Simulation summary

| formula | system | method | remark | result |
|---|---|---|---|---|
| pristine platinum (111) surface | one impact of a neutral 6.8 eV Xe atom, incident at 30° from the normal, on a line that passes 1.34 Å from Pt at the top and 1.09 Å from Pt at the top, slab at 0 K, depths below the host's highest atom, negative above it | r²SCAN molecular dynamics | one trajectory, not a mean | shortest projectile–atom distance in the 122.4 fs snapshot 2.64 Å; shortest projectile–atom distance in the 152.4 fs snapshot 2.58 Å; shortest projectile–atom distance in the 210.3 fs snapshot 3.11 Å; shortest projectile–atom distance in the 267.3 fs snapshot 3.99 Å; shortest projectile–atom distance in the 296 fs snapshot 4.23 Å; shortest projectile–atom distance in the 353.5 fs snapshot 4.80 Å |
| Cl-Si(100)(2×1) with one Si-Cl bond on each dimer atom | one impact of a neutral 50 eV Ar atom, incident along the normal, on a line that passes 0.51 Å from Cl 1.9 Å above the top and 0.27 Å from Si at the top, slab at 0 K, depths below the host's highest atom, negative above it | r²SCAN molecular dynamics | one trajectory, not a mean | shortest projectile–atom distance in the 0.8 fs snapshot 3.66 Å; shortest projectile–atom distance in the 5 fs snapshot 3.01 Å; shortest projectile–atom distance in the 9.2 fs snapshot 2.38 Å; shortest projectile–atom distance in the 13.5 fs snapshot 1.78 Å; shortest projectile–atom distance in the 18.7 fs snapshot 1.40 Å; shortest projectile–atom distance in the 27.9 fs snapshot 2.30 Å |